We ran PET-MAD-S 1.6 (machine-learned potential) on TaW$_2$Nb [Pmmm] and found that its bulk modulus B$_0$ is 183 GPa. When Sn$_2$Ge$_2$SSe$_3$ [Pm] (+2.25% shear strain between [001] and [100]) is calculated with r²SCAN+rVV10, the orientationally averaged effective hole mass (harmonic average) is 0.421 mₑ, the energy difference ΔE with respect to the unstrained lattice is 0.804 meV/atom and the τ$_{shear}$ is 0.458 GPa.